Calculated properties

When monoclinic SnCdFr₂Po₄ [C2, monoclinic] is calculated with the RPA on the volume (on PBEsol's orbitals), the volume by the RPA is 45.36 Å³ per atom.
When Mn2NiGe2 [Pmma] is calculated with DFT-r2SCAN, the formation energy is -0.2 eV per atom.
We ran DFT-HSE06 on cubic FeCsO₂ and found that its band gap by HSE06 is 4.98 eV.
When rhombohedral Pb₃Mo₂F₁₂ (lead molybdenum fluoride) [R3, rhombohedral] is calculated with DFT-PBEsol, the calculated least direct gap is 1.97 eV.
When TaPtGa [F-43m] is calculated with DFT-PBE, the density is 13.30 g/cm³ and the cohesive energy is 6.01 eV/atom.
When cubic CdNiTe (cadmium nickel telluride) [F4̄3m, cubic] is calculated with DFT-r2SCAN, the magnetic moment is 0.0 μB per atom.
We ran r2SCANh on cubic Cs₂NaInH₆ (cesium sodium indium hydride) [Fm3̄m, cubic] and found that its calculated band gap is 2.3 eV.
When HfVAs [P4/nmm] is calculated with DFT-r2SCAN, the magnetic moment is 0.0 μB per atom.